Compound, Case, Functional, "Shortest La–Ge bond length, q = +1 [Å]", "La displacement from the ideal lattice site, charge state +1 [Å]", "Shortest La–Ge bond length, q = -1 [Å]", "La displacement from the ideal lattice site, charge state -1 [Å]"
Ge, substitutional La impurity, HSE06, 2.80, 1.30, 2.84, 1.26